According to DFT-r2SCAN, a Ga atom (bonded to 4 O; 3.69 Å from the defect) at an O vacancy holding one H (charge +1; as H on metal; the missing O was bonded to 2 Ga and 1 Zn; nearest metals Ga at 1.7 Å, Zn at 3.0 Å, Ga at 3.0 Å, Ga at 3.2 Å and Ga at 3.5 Å) in a-Ga-Zn-O (cation ratio Ga:Zn = 2:1) (remark: such values missed their lab check; a learned potential made the glass; includes a lasting rearrangement of the glass) has a ⁷¹Ga QCC (C_Q) of -15.1 MHz and an EFG asymmetry parameter η of 0.50.
At the DFT-HSE06 level, a Gd atom occupying a Si lattice site in hafnon (HfSiO4) (remark: a charge may not be stable; not checked against measurements) shows an emission FWHM at 300 K for electron capture in charge state 0 of 0.93 eV.
According to r2SCAN+rVV10, a slab of hexagonal wurtzite Zn0.67Mg0.33O(0001) in contact on both sides with the B-terminated surface of short-circuited TiB2(0001) electrodes (8 cation planes thick, ordered alloy with zigzag chains of the rarer cation, AlB2-type TiB2 strained to fit the film, abrupt single-domain model, planes counted from the interface that the polarization points away from) (remark: not checked against measurements; the electrode is strained by up to 7.3%; an electrode reconstructed) has a polar cation–anion off-centring along the film normal in cation layer 7 of 0.66 Å and a polar cation–anion off-centring along the film normal in cation layer 8 of 0.72 Å.
At the DD-PBE0 on HSE06 geometries level, a Zr atom occupying an Al lattice site paired with a Zr atom occupying an Al lattice site in sapphire (Al2O3) (charge -1, spin 1/2, about Ci symmetry, nucleus: Al with 6 O at 1.83 to 2.11 Å, 2.77 Å from the atom with the most spin, mean of 2 alike) (remark: the isotropic part lacks core polarization) shows an isotropic ²⁷Al HFCC of 5.15 MHz and an axial part b of the aluminum-27 hyperfine interaction (A∥ = A_iso + 2b) of 0.71 MHz.
According to r2SCAN+rVV10, an F atom (bonded to Hf of the surface) of reacted SiF4 (split into F3Si (on Hf and O) and F (on Hf)) on fluorinated monoclinic HfO2(001), with 7.6 bridging F per nm² (coverage 0.95 per nm²) (remark: one of several forms of this termination; the surface is metastable, as it has a lower form; other products may be lower) has a F–Hf bond length to the surface of 1.91 Å and a height above the topmost non-hydrogen atom of the adsorbate-free surface of 0.8 Å.
At the PW6B95-D3(BJ)//ωB97X-D3(BJ) level, the reactant complex (RC) of the oxidative addition IrH(CO)3(g) + CH3CH2I(g) → IrH(C2H5)I(CO)3(g) (singlet) (remark: not checked against measurements) shows a relative enthalpy at 298 K (vs. separated reactants) of -30.0 kJ/mol.
At the r2SCAN+rVV10 level, Pca2₁ ZrO2 with 3.12% V on cation sites and 1.56% N on anion sites (stress-free, one quasi-random Zr31VO63N cell, uniform polarization reversal through the tetragonal structure) (remark: this method missed its lab check; real films switch at far lower fields) shows an intrinsic coercive field from the maximum slope of the switching path, forward of 9.2 MV/cm and an intrinsic switching field from the maximum slope of the energy path, backward of 11.1 MV/cm.
According to r2SCAN-D4/SMD//B3LYP-D4, the aqueous cleavage of the Si-N bond of Si(NH2)2(OH)-NH2 (a cluster model of silicon nitride) by H2F3⁻ (3 further explicit waters, etchant at 1 mol/L, an alternative to the lowest path found, associative path) (remark: this method missed its lab check; ωB97M-V's Si-N barriers are far below those from measured etch rates) has a Gibbs free energy barrier at 25 °C (largest rise from the reactants or any preceding minimum) of 33.5 kJ/mol.